Simulation summary

Calculations on ordered W0.25Mo0.75N (Fmm2) (-1.6% uniaxial strain along [010]) with GGA-PBEsol yield a volume of 10 Å³ per atom. With GGA-PBE, we obtain for CaTi4S8 (calcium titanium sulfide) (R-3m) (+1% uniaxial strain along [11-20]) a volume of 21 Å³ per atom.